DFT results

HfTa4C3N in No. 8, -0.5% uniaxial strain along [100] | LDA (VWN) | density of states within about 0.2 eV of the Fermi energy 0.433 states/eV per atom
Mn-Co-Ga compound MnCo5Ga2 in No. 139, +2% biaxial strain in the (110) plane | r2SCAN | density of states within about 0.2 eV of the Fermi energy 0.351 states/eV per atom | spin polarisation in the vicinity of the Fermi level 11.41 % | maximum spin magnetic moment on a single atom 3.327 μ_B
hafnium zirconium tantalum nitride Hf3Zr3Ta2N2 in No. 69, on the lattice of Zr3Ti3Ta2N2 | vdW-DF3-opt2 | density of states within about 0.2 eV of the Fermi energy 0.638 states/eV per atom
SbAlB2P4 in No. 156 | r2SCAN | density of states within about 0.2 eV of the Fermi energy 0.212 states/eV per atom
Ni4InSn2Sb in I4/mmm | LDA | density of states within about 0.2 eV of the Fermi energy 0.614 states/eV per atom
ε-Ti2N, -2.4% biaxial strain in the (100) plane | SG4 (remark: doubtful: the average over energy may be far from the value at the Fermi level itself, and can even change the other way) | density of states within about 0.2 eV of the Fermi energy 0.475 states/eV per atom
barium indium antimonide BaIn4Sb2 in No. 12, +0.75% shear strain between [001] and [010] | LDA | density of states within about 0.2 eV of the Fermi energy 0.300 states/eV per atom
Ti-Al compound Ti4Al3 in No. 191, +2% uniaxial strain along [11-20] | HSE06 | density of states within about 0.2 eV of the Fermi energy 0.403 states/eV per atom | E_strain 4.983 meV/atom | stress along the uniaxial loading direction (positive for tension) 4.836 GPa